DFT results

An O atom (bonded to 4 In; 3.63 Å from the defect) at an O vacancy holding one H (charge +1; as H on metal; the missing O was bonded to 4 In; nearest metals In at 2.2 Å, In at 2.3 Å, In at 2.4 Å, In at 2.5 Å and In at 3.7 Å) in amorphous In-Ga mixed oxide with a molar In-to-Ga ratio of 1:1 was studied in HSE06 on r²SCAN geometries (remark: such values missed their lab check; a learned potential made the glass), where its C_Q(¹⁷O) equals 2.11 MHz.

The reaction C2H2(g) → C2H2* (addition to dangling bonds; one C atom bonds to each site) at two neighbouring top atoms (bare C and bare C) on otherwise H-passivated C(111) diamond surface (0.88 nm² slab cell) was studied in rev-vdW-DF2//r²SCAN+rVV10 (remark: r2SCAN+rVV10 missed its lab check on barriers; a spin crossing wasn't calculated; a structure isn't fully relaxed; its electronic state is in doubt), where its E$_{TS}$ relative to separated reactants equals -0.32 eV.

N(CH$_3$)$_3$* on Rh(111) was studied in detailed balance with unit sticking on r²SCAN+rVV10//rev-vdW-DF2 (remark: the same calculation in rev-vdW-DF2 missed its lab check on binding energies; the slab's lower magnetic state isn't used), where its log10(k$_{des}$/s⁻¹) at 200 °C equals 0.7, its log10(k$_{des}$/s⁻¹) at 300 °C equals 3.5 and its log10(k$_{des}$/s⁻¹) at 400 °C equals 5.4.

Within r2SCAN meta-GGA, an O atom (bonded to 1 In, 1 Ga and 1 Zn; 3.45 Å from the defect) at interstitial H (charge -1; as a hydroxyl; nearest metals Ga at 2.4 Å, Ga at 2.5 Å, Zn at 2.5 Å, Zn at 3.2 Å and In at 3.4 Å) in low-density amorphous InGaZnO$_4$ (4.75 g/cm³) (remark: not checked against measurements; a learned potential made the glass; metals trap two of the electrons, and in HSE06 such forms are almost never as stable as charge +1; includes a lasting rearrangement of the glass; without the cell's charged background, about 0.2 eV higher per unit of positive charge; with the core hole its sign may differ) is found to have an O 1s BE shift (initial state only) vs. mean O BE of the defect-free film of 0.59 eV and a ΔE$_B$(O 1s, initial state) with respect to the same site in the defect-free cell of 0.25 eV.

Within ωB97M-V/SMD//B3LYP-D4 with 12 explicit outer waters, [Zn(C$_7$H$_6$N$_2$)(OH)(H$_2$O)$_2$]+ in water (tetrahedral, singlet, ligand bound by 1 ring N, protonated at ring N; ligand, in any protonation state: benzimidazole) is found to have a total IAO charge of the explicit outer hydration shell of 0.18 e.

Within HSE06 hybrid DFT, interstitial Mg ($\mathrm{Mg_{i}}$) in 3C-gallium phosphide (in the lowest-lying minimum on its diffusion path) (remark: not checked against measurements) is found to have a relaxation volume in charge state +2 with the Fermi level at the valence band maximum of 19.5 Å3 and a relaxation volume (charge state +2, electron reservoir at the CBM) of 13.1 Å3.

Within r²SCAN+rVV10, the reaction Y-O + H2O → Y-OH + H-O of one molecule with one Y-O bond in amorphous Y2Si2O7 (at one 2.31 Å bond picked as typical, with the attacked Y bonded to 7 O, and the leaving O to 1 Si and 2 Y at angles of 87° and 127° to the bond) (remark: a learned potential made the glass; other bonds change too) is found to have a zero-point correction ΔE$_{ZPE}$ for the intact molecule adjacent to the bond before reaction (vs. isolated molecule and pristine glass) of 0.11 eV.

oxygen vacancy (V_O) close to the interface between amorphous Hf$_{0.5}$Zr$_{0.5}$O$_2$ and amorphous SiO$_2$ (3.1 Å from interface 1 in a-SiO$_2$, coordinated by 2 Si) was studied in TASK (remark: one site in one model; a nearby site is lower; a lower state of another sort isn't counted; not converged with the cell's size; the same calculation in HSE06 missed its lab check), where its Hubbard U of the defect level, U_eff, with q = +1 as the middle charge state equals -0.56 eV.